DFT results

We ran DFT (r2SCAN) on La₂MgRh₃Sb₄ in P4̄m2 and found that its permittivity at 633 nm (ε1) is 4.3 and its permittivity at 633 nm (ε2) is 12.